Crystal  Space group  Case  Theory  Remark  Ionisation energy [eV]
hexagonal perovskite Ba5Nb4O15(10-10) slab  -  top layer half a layer of O, then Ba2NbO2, from the bulk band edges  HSE06  -  6.36
Ba2Ag2CoO2Se2  I4/mmm  (001) surface, ending in half a plane of Se over 2 Ag, from the bulk band edges  r2SCAN  -  6.11
MnGe2F6  P21/c  (010) surface, ending in Ge over F, F and F, from the bulk band edges  HSE06  -  6.94
In2GeSe4(201) slab  C2/m  top layer Se, then Se and In, from the bulk band edges  r2SCAN+rVV10  -  5.03
Sr3V2O8(0001) slab  R-3m  top layer Sr, then 3 O, from the bulk band edges  HSE06  -  5.37
AlGeTe3(10-11) slab  P-31m  top layer Te, then Al, from the bulk band edges  HSE06  -  5.76
SrTm2O4(001) slab  Pnma  top layer O, then O and Sr, from the bulk band edges  HSE06  4f levels left out  6.31
La6WO12(11-20) slab  R-3  top layer La, then O, from the bulk band edges  r2SCAN  -  3.92
NaFeF3(130) slab  Cmcm  top layer NaF, then 2 F, from the bulk band edges  HSE06  -  4.41
ordered AgTe0.5S1.5(010) slab  Cmc21  top layer S, then Te and Ag2S2, from the bulk band edges  HSE06  -  5.86
AgBiF4(112) slab  I41/amd  top layer F, then F and AgBi, from the bulk band edges  r2SCAN  -  6.52
BaPr2MnS5(102) slab  I4/mcm  top layer Pr, then S, from the bulk band edges  r2SCAN  4f levels left out  4.88
BiHfSbO6(10-12) slab  P-31c  top layer 2 O, then O, from the bulk band edges  r2SCAN  -  6.62
CsTbP4O12  P21  (10-1) surface, ending in half a plane of O over 2 O, half a plane of O and TbP, from the bulk band edges  HSE06  4f levels left out  9.31
K2Na(CO3)(HCO3)·2H2O(010) slab  Pnma  top layer K, then O, from the bulk band edges  r2SCAN+rVV10  -  4.93
PrY3S6(001) slab  P21/m  top layer S, then YS, from the bulk band edges  HSE06  4f levels left out  5.53
NdPS(101) slab  Pnma  top layer Nd, then Nd and S, from the bulk band edges  r2SCAN  4f levels left out  3.95
K2LiAlH6(0001) slab  R-3m  top layer half a layer of Li, then KH3, from the bulk band edges  r2SCAN  -  2.82
Bi2(SeO3)2(SeO4)  C2/c  (100)-oriented surface, top layer O, then O and Bi, from the bulk band edges  r2SCAN  -  7.35
C2H10AlB5N2O10(010) slab  Pc  top layer H (out of OH), then O (out of OH) and H, from the bulk band edges  HSE06  -  8.37
CuAlSeS  Cc  (11-1) surface, ending in Cu over S, from the bulk band edges  HSE06  -  5.96
PbSb2O6-type CaSb2O6  P-31m  (10-11) surface, ending in O over O and Sb, from the bulk band edges  r2SCAN  -  8.03
Co2Sn3Te3  R-3  (01-12) surface, ending in 2 Sn over 2 Te, from the bulk band edges  r2SCAN  -  4.78
Ruddlesden-Popper K3Zn2F7(100) slab  -  top layer K3Zn2F7, then K3Zn2F7, from the bulk band edges  r2SCAN  -  6.23
MgMnGa4Se8(100) slab  P-4  top layer Se, then half a layer of Se and MgGa2, from the bulk band edges  HSE06  -  7.13
C14H9CuNO5(10-1) slab  P21  top layer CuO2H2, then C2H, from the bulk band edges  HSE06  -  7.00
Sr5CaSe6(010) slab  C2/m  top layer Sr2Se2, then SrCaSe2, from the bulk band edges  HSE06  -  4.98
CaSeO4(110) slab  Cmce  top layer O, then O and CaSe, from the bulk band edges  r2SCAN  -  8.26
Ti2Fe2RhIrAl2  P-4m2  (100) surface, ending in TiFeRhAl over TiFeIrAl, from the bulk band edges  r2SCAN  -  4.41
ordered CuGa0.5Al0.5Se2(101) slab  I-4  top layer Cu, then Se, Cu, Se and Ga, from the bulk band edges  HSE06  -  5.64
Ba(AsF6)2  P1  (001) surface, ending in F over F and F, from the bulk band edges  r2SCAN+rVV10  -  11.25
ordered Mg0.8Cd0.2S(11-20) slab  P3m1  top layer Mg4CdS5, then Mg4CdS5, from the bulk band edges  r2SCAN  -  6.22